1. La2GeMoO8 (I-4): PBEsol lowest optical phonon at the zone centre (negative if imaginary) 65.92 cm⁻¹
2. HfS2 (Fd-3m): PET-MAD-S 1.6+D3(BJ) (machine-learned potential) mean lattice thermal conductivity at 300 K 5.573 W/(m K), mean lattice thermal conductivity at 300 K with a single isotope of each element 5.611 W/(m K)
3. MgCd2InPd6Si2 (R3m): PBEsol volume 16.1 Å³ per atom
4. Re3Si4 (I4/mmm), at 16 GPa: PET-MAD-S 1.6 (machine-learned potential) (remark: without LO-TO splitting) highest zone-center phonon frequency 462 cm⁻¹
5. ZrNbMoRu (F-43m): LDA volume 16.1 Å³ per atom
6. Al5N2P2Sb (R3m): AM05 calculated band gap 0.00 eV
7. CdCN2 (R-3m), sheared by +1.2% between the [11-20] and [1-100] axes: HSE06 lowest optical phonon at the zone centre (negative if imaginary) 175.3 cm⁻¹
8. Nb5MoCN5 (P3m1): r²SCAN calculated band gap 0.00 eV
9. Cu2CdGeS4 (I-42m): TASK hole mass (harmonic mean over directions) 0.529 m_e
10. La3P2Te (Immm): PBEsol (remark: doubtful: it relaxed to a cell whose proportions differ from the given one's by over 8%) volume 28.6 Å³ per atom
11. Cr3Si (Fm-3m), ε = +1.6% along [001], all other strain components zero: r²SCAN (remark: doubtful) mean distance to the nearest neighbour 2.515 Å, shortest distance from Si to its first shell of neighbours 2.515 Å, longest distance from Si to its first shell of neighbours 2.515 Å
12. BaAg2PtAu (I4mm): r2SCAN+SOC density of states within about 0.2 eV of the Fermi level 0.338 states/eV per atom
13. In3Ga2N4As (R3m), +2.25% [0001] uniaxial strain: r2SCAN+SOC density of states within about 0.2 eV of the Fermi level 0.052 states/eV per atom, energy relative to the unstrained cell 4.947 meV/atom, uniaxial stress, positive in tension 4.531 GPa
14. PtNi2Ga (P4/mmm): r²SCAN volume 12.5 Å³ per atom
15. In2Ga3BN6 (Pmm2): optB88-vdW volume 12.1 Å³ per atom
16. CsRbPb2Cl6 (Pmn21): DSH calculated band gap 5.42 eV
17. FeRuCuAl3 (I4/mmm): BEEF-vdW density of states within about 0.4 eV of the Fermi level 0.706 states/eV per atom, energy of mixing from Fe2CuAl3 and Ru2CuAl3 in the P4/mmm structure 16.70 meV/atom
18. ceria (CeO2), +1% equibiaxial strain in (111): PBEsol energy relative to the unstrained cell 1.758 meV/atom, mean in-plane stress, positive in tension 2.403 GPa
19. MgGa2S3Se (P1): HSE06 bulk modulus 40 GPa
20. Cs4NaLi3Se4 (I-42m): PBEsol formation energy -1.18 eV per atom
21. RbSrIrH6 (F-43m): SevenNet-l3i5 (machine-learned potential) shear modulus (Hill average) 10.08 GPa, Young's modulus (Hill average) 27.67 GPa, elastic constant C11 53.46 GPa, elastic constant C12 27.35 GPa, elastic constant C44 8.47 GPa, Poisson's ratio (Hill average) 0.372
22. BCl3 (P63/m), at 4 GPa: HSE06+BSE binding energy of the lowest direct exciton 2.397 eV, energy of the lowest bright exciton 5.131 eV, refractive index at 589 nm with excitons 1.910
23. Cs2Rb2AuI2Br (Cmmm): PBEsol bulk modulus 11 GPa
24. MgTlBi (F-43m): HSE06 formation energy -0.15 eV per atom